We ran DFT (PBE) on a neutral lutetium-on-gold antisite in LuAu2In in Fm-3m, No. 225 (32-atom cell, from the pure elements) and found that its formation energy is 1.00 eV.
We ran DFT-LDA on NbWSSe3 in P3m1, No. 156 (remark: doubtful) and found that its density of states within about 0.4 eV of the Fermi level is 0.413 states/eV per atom.
We ran DFT (PBEsol) on a neutral silicon monovacancy in Ge7Si in Amm2, No. 38 (32-atom cell) and found that its mean outward shift of the defect site's first shell of neighbours is -0.350 Å and its largest shift of a host atom is 0.384 Å.
We ran mBJ on SiGeO4 in F-43m, No. 216 and found that its calculated band gap is 6.99 eV.
We ran DFT-LDA on zinc-blende TaC (110) (5.0 Å film) and found that its calculated band gap is 0.00 eV.
We ran DFT (PBEsol) on nitrogen on the oxygen site (site 3 of 5) in Li2H2SeO5 in P21, No. 4 (5% N) and found that its net spin moment of the cell is 1 μB and its largest spin moment on one atom is 0.553 μB.
We ran MACE-MPA-0 (machine-learned potential) on L10 NiCu (110) (8.7 Å film) and found that its surface energy is 1.86 J/m².
When Rh2O3 (R-3c) is measured, the band gap is 1.4 eV (I). When Rh2O3 in R-3c, No. 167 is calculated with mBJ, the calculated widest gap near the Fermi level is 1.864 eV and the calculated gap between filled and empty levels is 1.864 eV.
When a sheet of GaS in R-3m (4 layers) is calculated with PBE+D3(BJ), the electron affinity is 3.93 eV.
We ran DFT (PBE) on TiGeSi (001) in C2/c, No. 15 (10.9 Å film) and found that its work function is 3.90 eV.
We ran DFT (PBE) on Ca2Be4AsP3 in Cm, No. 8 and found that its bulk modulus is 79 GPa.
We ran DFT (r2SCAN) on a neutral lead monovacancy (site 2 of 4) in SnPb4S3Te2 in Cm, No. 8 (30-atom cell, from the pure elements) (remark: doubtful: it includes the strain energy of another functional's geometry) and found that its formation energy is 1.98 eV.
When a neutral Se vacancy in a sheet of TiSe2 (36-atom cell, Ti-rich) is calculated with DFT (PBE) (remark: doubtful), the formation energy is -0.21 eV.
When fluorine on the oxygen site (5-fold site) in Ti4O5 in I4/m, No. 87 (1 in 20) is calculated with DFT (PBE), the substitution energy is 1.37 eV.
We ran DFT (PBE) on chalcopyrite LiInTe2 (110) (6.9 Å film) and found that its electron affinity is 3.82 eV.
We ran DFT (PBE) on WRuIr2O8 in Cmmm and found that its density of states within about 0.4 eV of the Fermi level is 0.398 states/eV per atom.